Compound	Space group	Case	Method	Remark	⁶⁹Ga A-tensor eigenvalue of least magnitude [MHz]	Gallium-69 hyperfine parameter along the principal axis of second-strongest coupling [MHz]	⁶⁹Ga A-tensor eigenvalue of largest magnitude [MHz]
wurtzite gallium mononitride	P6_3mc, hexagonal	Ag-on-Ga substitution, charge +1, spin 3/2, about C3v symmetry, nucleus: Ga with 4 N at 1.93 to 1.95 Å, 3.24 Å from the atom with the most spin, mean of 6 alike	HSE06	the isotropic part lacks core polarization	-23.4	-24.6	-25.7
monoclinic gallia	-	Be-on-Ga substitution, charge 0, spin 1/2, on the Ga site with 4 O at a mean 1.84 Å, about Cs symmetry, nucleus: Ga with 4 O at 1.83 to 1.87 Å, 3.36 Å from the atom with the most spin, mean of 2 alike	HSE06	the isotropic part lacks core polarization	-1.99	-3.18	-3.32
diamond-cubic germanium	Fd-3m, cubic	substitutional Ga complexed with substitutional N, at the measured lattice, charge -1, spin 1/2, about C3v symmetry, nucleus: Ga with 1 N at 2.14 Å and 3 Ge at 2.48 Å, part of the defect, 3.4 Å from the atom with the most spin	HSE06	the cell is far too small for this state; sensitive to the k-mesh; rough, as it's sensitive to the k-mesh; the isotropic part lacks core polarization	-5.34	-23.4	-23.4